| crystal | space group | theory | remark | net magnetic moment [μB/atom] |
|---|---|---|---|---|
| Ba3Ir | P63/mcm | r2SCAN+D3 | the magnetic order is undecided | 0.07 |
| YCr4C4 | P42/nmc | r2SCAN meta-GGA | - | 0.00 |
| Sr3CaO4 | Pm-3m | r2SCAN+rVV10 | - | 0.00 |
| Mg2MoO4 | Fd-3m | r2SCAN+U | - | 0.00 |